crystal; symmetry; method; remark; bulk/shear modulus ratio; longitudinal sound velocity v_L [km/s]; transverse elastic wave velocity v_t [km/s]; mean sound velocity v_m [km/s]; Debye temperature [K]; amorphous limit of the lattice thermal conductivity [W/(m K)]
CaCoF6; R-3, no. 148; r²SCAN+U; -; 1.28; 3.72; 2.30; 2.54; 321; 0.83
Ag2AlBS4; I-4; r2SCAN; -; 3.57; 5.17; 2.34; 2.63; 296; 0.78
SrPd2Sn; R-3m, no. 166; r2SCAN; metallic, and in good metals electrons carry most of the heat; 2.29; 3.65; 1.92; 2.15; 221; 0.50
In2O3; Pbca, no. 61; r2SCAN; -; 2.46; 6.08; 3.13; 3.50; 449; 1.3
LaIr2GaP; P4/nmm, no. 129; r2SCAN; metallic, and in good metals electrons carry most of the heat; 3.17; 4.56; 2.15; 2.42; 276; 0.73
TaPd9In2; P4/mmm; r2SCAN; metallic, and in good metals electrons carry most of the heat; 2.47; 4.74; 2.43; 2.72; 324; 0.85
Pd2Pt4Cu; C2/m, no. 12; r2SCAN; metallic, and in good metals electrons carry most of the heat; 3.59; 4.30; 1.94; 2.18; 265; 0.76
Y5Ru2O12; C2/m, no. 12; r2SCAN; -; 2.17; 7.01; 3.75; 4.19; 530; 1.5
FePd7; I4/mmm, no. 139; r2SCAN; metallic, and in good metals electrons carry most of the heat; 2.81; 4.90; 2.41; 2.71; 329; 0.90
HoNiSn; P-62m, no. 189; r2SCAN; metallic, and in good metals electrons carry most of the heat; 1.76; 4.36; 2.48; 2.76; 305; 0.72
La4Y3ScSe8; R-3m; r²SCAN+rVV10; metallic, and in good metals electrons carry most of the heat; 2.20; 4.60; 2.45; 2.73; 277; 0.61
TaRu4Ga3; I4/mmm, no. 139; r2SCAN; metallic, and in good metals electrons carry most of the heat; 2.06; 5.84; 3.17; 3.54; 437; 1.2